compound & space group & system & theory & remark & result \\
\hline
sapphire (Al2O3) & - & interstitial aluminum (Al_i), charge -2, spin 1/2, about C3 symmetry, nucleus: Al with 3 O at 1.81 Å and 1 Al at 2.25 Å, 4.67 Å from the atom with the most spin & HSE06 & the state is in doubt & quadrupole coupling eQVzz/h of ²⁷Al -10.1 MHz; field-gradient asymmetry η 0.00; net spin on the atom (in its Voronoi cell) 0.006 electrons; net s spin on the atom (in its PAW sphere) 0.002 electrons; net p spin on the atom (in its PAW sphere) 0.002 electrons \\
wurtzite AlN & P63mc & B on Al's site, charge +1, spin 1/2, about Cs symmetry, nucleus: Al with 4 N at 1.86 to 1.88 Å, 1.88 Å from the atom with the most spin, mean of 2 alike & r²SCAN on HSE06 geometries & the sign means little, as η is near 1 & quadrupole coupling eQVzz/h of ²⁷Al -3.21 MHz \\
tetragonal SrTiO3 & I4/mcm & Al on Ti's site, charge +1, spin 1, about C1 symmetry, nucleus: Al with 6 O at 1.87 to 1.94 Å, part of the defect, 1.94 Å from the atom with the most spin & PBEsol on HSE06 geometries & some of the distortion may be the host's own & quadrupole coupling eQVzz/h of ²⁷Al -1.51 MHz; net spin on the atom (in its Voronoi cell) -0.011 electrons \\
alpha-quartz SiO2 & P3221 & pair made of aluminum on the silicon site and a hydrogen interstitial defect (Al_Si–H_i), charge +1, spin 1/2, about C1 symmetry, nucleus: Al with 4 O at 1.66 to 1.83 Å, part of the defect, 1.76 Å from the atom with the most spin & DD-PBE0 on HSE06 geometries & HSE06, which gave the structure, may spread the hole too far & quadrupole coupling eQVzz/h of ²⁷Al -16.1 MHz; net spin on the atom (in its Voronoi cell) -0.014 electrons \\
InGaZnO4 & P2/m & Al on Ga's site next to interstitial F, Ga and Zn ordered in rows, charge 0, spin 1/2, about C1 symmetry, nucleus: Al with 1 F at 1.78 Å and 5 O at 1.83 to 2.07 Å, part of the defect, 2.07 Å from the atom with the most spin & DD-PBE0 on HSE06 geometries & - & quadrupole coupling eQVzz/h of ²⁷Al -8.46 MHz; net spin on the atom (in its Voronoi cell) -0.003 electrons \\
Si2N2O & Cmc21 & Al on Si's site next to interstitial H, charge -1, spin 1/2, about C1 symmetry, nucleus: Al with 1 O at 1.71 Å and 3 N at 1.83 to 1.84 Å, part of the defect, 3.29 Å from the atom with the most spin & r²SCAN on HSE06 geometries & this charge is never the stable one & quadrupole coupling eQVzz/h of ²⁷Al 2.50 MHz; net spin on the atom (in its Voronoi cell) 0.000 electrons \\
beta-Ga2O3 & C2/m & pair made of aluminum on the gallium site and a gallium-site vacancy (AlGa–VGa), charge -1, spin 1, on the Ga site with 4 O at a mean 1.84 Å and the Ga site with 4 O at a mean 1.84 Å, about C2h symmetry, nucleus: Al with 6 O at 1.91 to 1.98 Å, part of the defect, 3.73 Å from the atom with the most spin & PBEsol on HSE06 geometries & - & quadrupole coupling eQVzz/h of ²⁷Al 5.62 MHz; net spin on the atom (in its Voronoi cell) -0.001 electrons \\